Calculated properties

tetragonal Ag3Cu (space group P4/nmm), (100) surface plane, slab thickness = 8.5 Å by mTASK → WF 3.6 eV
hexagonal TiNiGe (space group P-62m) by PBEsol → mean density of states in a window of roughly ±0.4 eV centred on EF 0.705 states/eV per atom, Voigt–Reuss–Hill shear modulus 86.77 GPa, isotropic Young's modulus in the Voigt–Reuss–Hill (VRH) scheme 223.5 GPa, C11 272.5 GPa, C12 118.4 GPa, C13 134.1 GPa
cubic Ca2NF (space group Fd-3m), (001) surface plane, slab thickness = 4.9 Å by HSE06 → calculated bandgap 1.9 eV
orthorhombic ordered Ga0.625Al0.375Sb (space group Amm2), neutral Ga_Sb (site 3 of 5), 32-atom supercell, referenced to the pure elements by r2SCAN+D4 → E_form 1.9 eV